First-principles data

rhombohedral O24 P6 Sn4 Sr1 [R3̄] by r²SCAN -> electron mass (in the ab plane) 0.59 m_e, electron mass (along c) 0.52 m_e
tetragonal Np1 O6 Pa1 Rb2 [P4/mmm] by r²SCAN -> electron mass (in the ab plane) 5.1 m_e